{"formula": "TiZrCa2O6", "sg": "P4/mmm", "xc": "SevenNet-l3i5 (machine-learned potential)", "formation enthalpy [eV/atom]": -3.04}
{"formula": "Mg2AsCl", "sg": "R3m", "xc": "LDA", "formation enthalpy [eV/atom]": -0.86}
{"formula": "Ga6N5P", "sg": "Cm", "xc": "MACE-MPA-0 (machine-learned potential)", "formation enthalpy [eV/atom]": -0.35}
{"formula": "AlCd2Mn", "sg": "Fm-3m", "xc": "PBEsol", "formation enthalpy [eV/atom]": 0.31}